Simulation summary

## Y-Co-Ag compound Y₅CoAg₄ (space group P4/mmm)
DFT-PBEsol results
formation energy: -0.29 eV/atom

## CdZn4S3Te2 (space group Imm2)
optB88-vdW results
mean electron effective mass: 0.10 m_e

## Ga2SbB2As5 (space group Imm2)
DFT-r2SCAN results
formation energy: -0.02 eV/atom

## Si₄CSn₃ (space group Cm), at 0.5 GPa
DFT-PBEsol results
calculated band gap: 0.00 eV

## CI₄ (space group I4̄2m), +1.6% uniaxial strain along [110]
rev-vdW-DF2 results
calculated smallest direct gap: 0.615 eV

## Fe-Pd-Au compound FePd₆Au (space group P4/mmm)
DFT-PBEsol results
density: 12.69 g/cm³
mean distance to the nearest neighbour: 2.696 Å
lattice constant a: 3.880 Å
lattice constant c: 7.748 Å
mean distance from the Au site to its 12 nearest neighbours: 2.784 Å

## PuBr3-type NdBr₃
B1WC results
calculated band gap: 2.27 eV

## Ni-Ag compound Ni₂Ag₃ (space group I4/mmm)
DFT (LDA) results
net magnetic moment: 0.19 μB/atom